Simulation summary

## C15H9NO4S (P-1)
r²SCAN+rVV10 shifted to the HSE06 gap results
static refractive index n(0): 1.88
optical permittivity ε_opt: 3.52
RI at 589 nm: 1.95
zero-frequency electronic birefringence Δn(0): 0.364
birefringence at 589 nm: 0.426
Abbe number: 14

## Sr-Pt-Al compound Sr2Pt4Al3 (Cmce)
r2SCAN results
reflectivity (450 nm): 47 %
reflectivity (550 nm): 51 %
reflectivity (633 nm): 58 %
reflectivity (650 nm): 60 %